Computed values

compound	space group	functional	remark	formation energy referenced to the F-43m phases of HgS and CdS [meV per atom]
CdHgS2	P-4m2	r²SCAN	-	3.194
Cd3HgS4	P-43m, #215	LDA	doubtful: it includes the strain energy of another functional's geometry	2.566